Simulation summary

[DFT (r2SCAN)] AuZn5 in Cmmm, #65: electronic density of states near the Fermi level (within about 0.2 eV) = 0.253 states/eV per atom